V3Fe3C (Fd-3m): theory against experiment

Lattice constant a: calculated: DFT-PBE 10.76 Å | lab: 10.877 Å (eta (filled Ti2Ni type)); 10.897 Å (η carbide, Fe3W3C type, X-ray diffraction)